DFT results

Within r²SCAN molecular dynamics, one impact of a neutral 50 eV Ar atom on bare Si(111), with adatoms and rest atoms (2×2) (normal-incidence trajectory, lateral offset 1.28 Å from Si (1.3 Å below top) and 1.35 Å from Si (1.8 Å below top), T = 0 K, depths from the top host atom (positive into the slab)) (remark: one trajectory, not a mean) is found to have a depth of the projectile (at 23 fs) of 0.95 Å, a depth of the projectile (at 28.8 fs) of 1.55 Å, a depth of the projectile (at 58.7 fs) of 3.78 Å, a depth of the projectile (at 202 fs) of 4.75 Å, a depth of the projectile (at 328 fs) of 5.42 Å and a depth of the projectile (at 496 fs) of 3.65 Å.